{"formula": "bare Cu(111) versus amorphous Si2N2O with 1.7 NH2, 3.4 OH and 3.4 NH per nm²", "case": "initial uptake of tetrakis(tert-butoxo)hafnium with no inhibitor, precursor at 10 Pa", "xc": "transition-state theory on rev-vdW-DF2//r2SCAN+rVV10 (no better than guessing on published processes)", "remark": "this method missed its lab check on sticking probabilities; first steps on ideal surfaces, not a film's selectivity; one patch of a glass that a learned potential made; the slab has a lower form; this approach missed its lab check on selectivity", "log10 of the Cu(111)/Si₂N₂O uptake rate ratio at 150 °C": -3.4}